Simulation summary

V2WO6 (P42/mnm), (001) surface, ending in VO2 over WO2
functional: r2SCAN+U
isotropic surface stress f (tensile positive): 0.1 N/m

(101̄)-oriented monoclinic Rb₃SmP₂S₈ surface (P2₁), Rb termination above S
functional: r2SCAN+rVV10
remark: 4f levels left out
isotropic surface stress f (tensile positive): 0.1 N/m

(101̄1)-oriented hexagonal BaPt surface (P6₃/mmc), half a layer of Pt termination above Ba
functional: r²SCAN
isotropic surface stress f (tensile positive): 0.1 N/m

Zr5GeSb3 (P63/mcm), (10-10) surface, ending in Sb over Zr
functional: r²SCAN
isotropic surface stress f (tensile positive): 2.5 N/m

SrAgBiSe3 (P21/m), (100) surface, ending in Ag over Se
functional: r2SCAN+rVV10
isotropic surface stress f (tensile positive): 0.5 N/m

(100)-oriented orthorhombic SrNiIn₄ surface (Cmcm), SrNiIn₄ termination above SrNiIn₄
functional: r²SCAN
isotropic surface stress f (tensile positive): 1.2 N/m

(110)-oriented monoclinic CuF₂ surface, half a layer of F termination above half a layer of Cu, half a layer of F and Cu
functional: r²SCAN
isotropic surface stress f (tensile positive): -0.2 N/m

(112̄2)-oriented hexagonal Y₅Ge₃O surface (P6₃/mcm), Y₂Ge termination above 2 Ge
functional: r²SCAN
isotropic surface stress f (tensile positive): 1.1 N/m

(001)-oriented monoclinic La₆P₂Se₃S surface (C2/m), half a layer of S termination above La
functional: r2SCAN+rVV10
isotropic surface stress f (tensile positive): 0.4 N/m

BaMg2Pt (Cmcm), (001) surface, ending in Mg over BaPt
functional: r²SCAN
isotropic surface stress f (tensile positive): 0.8 N/m

(100)-oriented monoclinic BaCaAg surface (P2₁/c), Ca termination above Ag
functional: r²SCAN
isotropic surface stress f (tensile positive): 0.4 N/m

(110)-oriented orthorhombic InGa₂N₃ surface (Cmc2₁), InGaN termination above N
functional: r²SCAN
isotropic surface stress f (tensile positive): 0.0 N/m